First-principles data

| crystal | space group | case | method | remark | result |
|---|---|---|---|---|---|
| orthorhombic BaPd2In3 | Cmcm | - | r2SCAN meta-GGA | - | superconducting transition temperature for μ* = 0.10 1.2 K; superconducting transition temperature for μ* = 0.16 0.39 K |
| triclinic BaCu2P2S6 | P-1 | electrons | HSE06+SOC | - | thermopower S with 1e+18 carriers/cm³ at 300 K -568 μV K⁻¹; thermopower S with 1e+19 carriers/cm³ at 300 K -371 μV K⁻¹; thermopower S with 1e+20 carriers/cm³ at 300 K -185 μV K⁻¹; thermopower S with 1e+21 carriers/cm³ at 300 K -55 μV K⁻¹ |
| monoclinic CrNb2O6 | C2/c | absolute temperature 300 K | r2SCAN+U | - | 50% thermal conductivity accumulation frequency 65 cm-1; 90% thermal conductivity accumulation frequency 226 cm-1 |
| cubic caesium aluminate | Fd-3m | - | r2SCAN meta-GGA | - | maximum polar LO phonon wavenumber 924 cm-1 |
| hexagonal Sr3Ta6Si4O26 | P-62m | electrons | HSE06+SOC | - | (PF/τ)_max (300 K) 16 ×10¹⁰ W/(m K² s); (PF/τ)_max (600 K) 24 ×10¹⁰ W/(m K² s); (PF/τ)_max (900 K) 35 ×10¹⁰ W/(m K² s) |
| Zn4Te3Se | P-43m | - | r2SCAN+rVV10 and r2SCAN | signs depend on the cell's orientation | e14 component of the piezoelectric stress tensor 0.05 C m⁻² |
| MgCdGe2As4 | I-4 | - | r2SCAN+rVV10 and r2SCAN | signs depend on the cell's orientation | piezoelectric strain constant d14 2.0 pC/N; piezoelectric strain constant d15 0.8 pC/N; piezoelectric strain constant d31 1.1 pC/N; piezoelectric strain constant d36 -0.3 pC/N |
| cubic ordered Hg0.25Cd0.75S | P-43m | - | r2SCAN+rVV10 | - | average on-site force constant of Hg 70 N/m; average on-site force constant of Cd 97 N/m; average on-site force constant of S 126 N/m |